Simulation summary

According to optB88-vdW, B11 AgTi (remark: without LO-TO splitting) has a highest zone-center phonon frequency of 293 cm⁻¹.
At the HSE06 hybrid DFT level, PtNiCoFe (Pmmm, #47) shows a calculated band gap of 0.0 eV.
At the rVV10 level, Al$_2$SeSH$_2$ (P1, #1) shows a bulk modulus of 18 GPa.
At the SCAN+rVV10 level, BiAgS (Pnma, #62) (in the AgSbS lattice) shows a calculated band gap of 0.0 eV.
According to r2SCAN-L, Ga$_2$BAlN$_3$As (Pm, #6) has a formation energy of -0.6 eV per atom.
According to HISS, Al$_3$AgTi$_2$ (Cmmm, #65) has a calculated band gap of 0.0 eV.
At the HSE06 hybrid DFT level, Pb6CdTe7 (I4/mmm) shows a volume of 34 Å³ per atom.
At the r2SCAN+SOC level, Al$_8$La$_3$Ba (P3m1, #156) shows a volume of 23 Å³ per atom.
At the r2SCAN meta-GGA level, AgNa$_2$Cl$_3$ (Immm, #71) shows a lowest optical phonon at the zone centre (negative if imaginary) of 62.06 cm⁻¹.
At the PET-OMAD-S (machine-learned potential) level, Ga$_4$PAs$_2$N (Amm2, #38) shows a volume of 19 Å³ per atom.
According to r2SCAN meta-GGA, ZrScN (P$\bar{6}$m2, #187) (ε$_{biax}$ = +1.5% in the (11$\bar{2}$0) plane) has a lattice constant a of 3.220 Å, a lattice constant c of 11.01 Å, a density of 5.099 g/cm³, a mean distance to the nearest neighbour of 2.365 Å, a shortest distance from N to its first shell of neighbours of 2.174 Å and a longest distance from N to its first shell of neighbours of 2.356 Å.
According to r2SCAN meta-GGA, Al$_3$Ga$_2$PSb$_4$ (R3m, #160) ([0001], [11$\bar{2}$0] shear strain component = +1.5%) has a mean distance to the nearest neighbour of 2.567 Å, a shortest distance from P to its first shell of neighbours of 2.381 Å and a longest distance from P to its first shell of neighbours of 2.548 Å.
At the PBEsol+DMFT level, Ta$_3$VCN$_3$ (P3m1, #156) shows a largest lasting moment of a d shell in the paramagnet of 0.214 μB, a largest instantaneous moment of a d shell of 1.719 μB and a mass enhancement of the quasiparticles of 1.132.
At the G0W0+BSE level, AgNaF$_2$ (P6$_3$/mmc, #194) shows a binding energy of the lowest direct exciton of 1.522 eV and a refractive index at 589 nm with excitons of 1.587.
According to r2SCAN+D4, trigonal AgC2N3 (P3121) (+6.75% shear strain between [0001] and [11-20]) has a calculated smallest direct gap of 3.587 eV.
According to AM05, CuAgAu (I4mm, #107) has a volume of 15 Å³ per atom.
At the PET-MAD-S 1.6+D3(BJ) (machine-learned potential) level, LiNbRhTl (F-43m) shows a formation energy of -0.2 eV per atom.
According to WC, Hf2PdAu (Fm-3m) has a formation energy of -0.5 eV per atom.
According to PET-OMat-S (machine-learned potential), NiRuHfSi$_2$ (I$\bar{4}$m2, #119) has a shear modulus (Hill average) of 80.74 GPa, a Young's modulus (Hill average) of 211.7 GPa, an elastic constant C11 of 259.5 GPa, an elastic constant C12 of 154.4 GPa, an elastic constant C13 of 132.7 GPa and an elastic constant C33 of 322.1 GPa.
According to GGA-PBEsol, Sn$_3$Ru$_6$TaZr$_2$ (Cmmm, #65) (remark: without LO-TO splitting) has a highest zone-center phonon frequency of 241 cm⁻¹.
According to MACE-MPA-0 (machine-learned potential), Al$_3$Sc$_3$P$_2$O$_6$ (C2/m, #12) has a shear modulus (Hill average) of 34.48 GPa, a Young's modulus (Hill average) of 93.35 GPa, a highest zone-centre vibration of the computed cell of 602.8 cm⁻¹, a Poisson's ratio (Hill average) of 0.354, a longitudinal speed of sound in a polycrystal of 6.659 km/s and a transverse speed of sound in a polycrystal of 3.168 km/s.
At the r2SCAN meta-GGA level, Ag$_4$Nb (I4/m, #87) (ε$_{biax}$ = -1% in the (001) plane) shows a density of states within about 0.2 eV of the Fermi level of 0.864 states/eV per atom, an energy relative to the unstrained cell of 0.976 meV/atom and a mean in-plane stress, positive in tension of -1.083 GPa.
At the GGA-PBEsol level, Al$_2$ZnW (I$\bar{4}$m2, #119) (ε$_{biax}$ = +1% in the (001) plane) shows a volume of 15 Å³ per atom.
At the HSE06 hybrid DFT level, ScGe2SbS5 (Cm) shows a mean distance from the S site to its first shell of neighbours of 2.760 Å.